Simulation summary

Within HSE06-D3(BJ)//r2SCAN+rVV10, the reaction Hf* + F* + Hacac(g) → Hf(acac)* + HF(g) at the added Hf atom (originally bonded to 6 F) on HfF4(100) with one added HfF4 unit (1.52 nm² cell) (remark: not checked against measurements) is found to have a reaction energy ΔE for taking up the ligand of -1.12 eV.

Within RPBE//r2SCAN+rVV10, the reaction Ga(CH3)2* + F* + Al(CH3)3(g) → Ga(CH3)3* + AlF(CH3)2(g) at the added Ga atom (originally bonded to 6 F) on GaF₃(011̄2) surface with one added formula unit of GaF₃ (2.01 nm² slab cell) (remark: not checked against measurements; a state may be metastable) is found to have a reaction energy ΔE for taking up the ligand of -0.13 eV.

Within r2SCAN+rVV10, the reaction Zr(hfac)* + Hhfac(g) → Zr(hfac)2* + H* (on O) at a top Zr atom (originally bonded to 6 O) on bare m-ZrO₂(1̄11) surface (1.33 nm² slab cell) (remark: not checked against measurements; a state may be metastable) is found to have a reaction energy ΔE for taking up the ligand of -2.34 eV.

Within rev-vdW-DF2//r2SCAN+rVV10, the reaction Sc(CO)* + CO(g) → Sc(CO)2* at a top Sc atom (originally bonded to 5 F) on ScF₃(100) at its fivefold site (1.62 nm² slab cell) (remark: not checked against measurements; a state may be metastable) is found to have a reaction energy ΔE for taking up the ligand of 0.59 eV.